alpha-Ga by SCAN -> density of states within about 0.4 eV of the Fermi level 0.214 states/eV per atom